intermetallic Pd6CoAl2 (space group Fmmm, #69) ((001) biaxial strain, ε = +2%) was studied in r2SCAN meta-GGA (remark: doubtful: the cells may be in different spin or electronic states, so their differences needn't come from the stated change), where its net magnetic moment μ equals 0.25 μB per atom.

Rb2NaMnH6 (space group P-3m1) was studied in HSE06 hybrid DFT, where its net magnetic moment μ equals 0.20 μB per atom.

Within HSE06+D3(BJ), Ca2CrO3Cl (space group P4/nmm, #129) is found to have a net magnetic moment μ of 0.43 μB per atom.

Within HISS, intermetallic Fe5In (space group Cmmm, #65) (remark: doubtful: the run may have ended in a false, metastable or unconverged electronic or spin state) is found to have a net magnetic moment μ of 2.52 μB per atom.

Within BEEF-vdW, intermetallic IrMn (space group P4/mmm, #123) ((001) biaxial strain, ε = +1.5%) is found to have a net magnetic moment μ of 0.00 μB per atom.

Within r2SCAN meta-GGA, intermetallic Fe7Co2 (space group P-3m1, #164) ((0001) biaxial strain, ε = +1.5%) is found to have a net magnetic moment μ of 2.44 μB per atom.

Within DFT-LDA, VSb3Te8 (space group R-3m, #166) is found to have a net magnetic moment μ of 0.11 μB per atom.

intermetallic Mo3Au5 (space group Cmmm, #65) (at the lattice parameters of Cr3Au5) was studied in DFT (PBEsol), where its net magnetic moment μ equals 0.13 μB per atom.

Within PBEsol+SOC, Ti4FeAl2O (titanium iron aluminum oxide) (space group P-3m1, #164) is found to have a net magnetic moment μ of 0.01 μB per atom.

Mn3N2 (space group I4/mmm) (+3% uniaxial strain along [001]) was studied in rMS-RPBEl (remark: not the ground state), where its net magnetic moment μ equals 1.49 μB per atom.

Within DFT (PBEsol), CuAl2O4 (copper aluminum oxide) (space group Fd-3m, #227) (-0.5% [111] uniaxial strain) is found to have a net magnetic moment μ of 0.14 μB per atom.

intermetallic Fe2Ni9Pb (space group P4/mmm, #123) was studied in PBEsol+SOC, where its net magnetic moment μ equals 0.84 μB per atom.

Within PBEsol+SOC, Li2InNiF8 (space group Cmmm) (at 3 GPa) is found to have a net magnetic moment μ of 0.08 μB per atom.

Sc3CrN4 (scandium chromium nitride) (space group P2/c, #13) was studied in DFT (PBEsol) (remark: not the ground state), where its net magnetic moment μ equals 0.33 μB per atom.

YMnFeSi2 (yttrium manganese iron silicide) (space group F222, #22) was studied in DFT-LDA, where its net magnetic moment μ equals 0.46 μB per atom.

β-MnO2 (space group P42/mnm) (+0.75% biaxial strain in the (001) plane) was studied in HSE06 hybrid DFT, where its net magnetic moment μ equals 0.00 μB per atom.